Calculated properties

β-tantalum oxynitride by HSE -> maximum directional lattice thermal conductivity κ_lat at T = 300 K (BTE with HSE06 force constants) 26.40 W/(m·K)
strontium zirconium selenide (SrZrSe₃) (#62), temperature: 300 by HSE -> maximum directional lattice thermal conductivity κ_lat at T = 300 K (BTE with HSE06 force constants) 2.40 W/(m·K), mean lattice contribution to the thermal conductivity at 300 K with all elements monoisotopic (Boltzmann equation, HSE06) 1.39 W/(m·K), fraction of the scattering of heat-carrying phonons arising from four-phonon (4ph) processes in an HSE06 Boltzmann transport calculation at 300 K 10.1 %, thermal-conductivity-weighted median phonon mean free path at 300 K from HSE06 BTE calculations 7.1 nm, 300 K lattice thermal conductivity (LTC) along a from the Peierls–Boltzmann equation using HSE06 0.92 W/(m·K), BTE-calculated LTC along the b axis at 300 K using HSE06 2.40 W/(m·K)
Sc₂SiTe (#141), temperature: 300, grain: 20 by HSE (remark: without scattering by electrons; metallic, and in good metals electrons carry most of the heat; the lattice part leaves out scattering by electrons, so may be too high) -> maximum directional lattice thermal conductivity κ_lat at T = 300 K (BTE with HSE06 force constants) 12.70 W/(m·K), mean lattice contribution to the thermal conductivity at 300 K with all elements monoisotopic (Boltzmann equation, HSE06) 10.94 W/(m·K), 300 K lattice thermal conductivity (LTC) along a from the Peierls–Boltzmann equation using HSE06 12.70 W/(m·K), BTE-calculated LTC along the b axis at 300 K using HSE06 12.70 W/(m·K), lattice part of the thermal conductivity parallel to c at 300 K (Boltzmann transport theory, HSE06 hybrid DFT) 6.57 W/(m·K)
scandium molybdenum oxide (Sc₂MoO₆) (#136) by HSE -> maximum directional lattice thermal conductivity κ_lat at T = 300 K (BTE with HSE06 force constants) 5.21 W/(m·K), relative increase in HSE06 κph at T = 300 K with all elements monoisotopic 0.45 %